CdZnTe2 [R3m] by PBEsol+U -> computed minimum direct energy gap 0.738 eV
SnSi4Ge2C [Pm], +2% equibiaxial strain in (001), other strain components zero by DFT-PBEsol (remark: without LO-TO splitting) -> ω_max(Γ) 727 1/cm
Pt3Si2 [Cmcm] by LAK -> computed bandgap 0.00 eV
La4SnGe3 [Cm] by DFT (r2SCAN) -> avg. distance from Sn to its 9 NNs 3.199 Å, avg. distance from Ge to its 9 NNs 3.172 Å
Au4Li [I4/mmm] by DFT (r2SCAN) -> ρ(300 K) 4.4 uOhm cm
SrHfSb [I4/mmm] by MACE-MPA-0 (machine-learned potential) -> cell volume per atom 29.1 A^3/atom
BeS [P-3m1], -2% biaxial strain in the (0001) plane by SevenNet-0+D3(BJ) (machine-learned potential) -> cell volume per atom 15.4 A^3/atom
BaMgGaSn2 [I-4m2] by PET-MAD-S 1.6 (machine-learned potential) (remark: without LO-TO splitting) -> ω_max(Γ) 232 1/cm
Ti2NbN3 [I4/mmm] by DFT-PBEsol -> density of states N(E) averaged over approximately EF ± 0.2 eV 0.422 states/eV per atom, isotropic shear modulus μ (Hill approximation) 184.7 GPa, Young's modulus E in the Hill approximation 462.4 GPa, elastic stiffness c11 547.4 GPa, elastic stiffness c12 250.2 GPa, elastic stiffness c13 132.2 GPa
Pd3Ag3Sn2 [P-6m2] by DFT (r2SCAN) -> density of states N(E) averaged over approximately EF ± 0.2 eV 0.402 states/eV per atom
hexagonal Laves phase Be2Mo by DFT-PBEsol -> ρ(300 K) 22.4 uOhm cm
Hf2TiAg [P4/mmm] by DFT-PBEsol -> ΘD (elastic) 266.5 K
CaMgSeS [Amm2], uniaxial strain ∥ [010]: -1.2% by r²SCANh -> computed minimum direct energy gap 3.858 eV
YScCO [P63mc] by DFT-PBEsol -> ΘD (elastic) 514.1 K
Li4CdN2 [R-3m] by DD-r²SCANH -> computed minimum direct energy gap 2.824 eV
SrPdSb [P-6m2] by TM -> heat of formation -0.87 eV per atom
NaLi3S2 [P-4m2] by DFT (r2SCAN) -> heat of formation -1.43 eV per atom
Cs3RbTe2 [P-4m2], -0.75% (001) biaxial strain by vdW-DF3-opt1 -> cell volume per atom 54.1 A^3/atom
Zr2MoCu [P4/mmm] by MACE-MPA-0 (machine-learned potential) -> isotropic shear modulus μ (Hill approximation) 44.24 GPa, Young's modulus E in the Hill approximation 118.0 GPa, elastic stiffness c11 202.3 GPa, elastic stiffness c12 84.64 GPa, elastic stiffness c13 81.33 GPa, elastic stiffness c33 167.1 GPa
BaSrNi2O6 [Fm-3m] by PET-OMat-S (machine-learned potential) -> ΘD (elastic) 371.7 K
TaPt2Ag [P4/mmm] by PET-OMat-S (machine-learned potential) -> elastic stiffness c44 60.41 GPa, Hill-averaged Poisson ratio 0.408
InAlO3 [P21/m] by hybrid DFT (HSE06) -> ρ 5.066 g/cc, average nearest-neighbor distance 1.866 Å, unit-cell parameter a 5.233 Å, unit-cell parameter b 3.290 Å, c-axis length 7.561 Å, ∠(a, c) of the conventional cell 107.1 °
Ge2C [I-4m2] by DFT (LDA) -> cell volume per atom 14.9 A^3/atom
Mg2OS [Pmmn], +1.6% (001) biaxial strain by r²SCAN+D3(BJ) -> E_strained − E_unstrained 4.593 meV per atom, half-trace of the in-plane stress tensor (compression negative) 3.430 GPa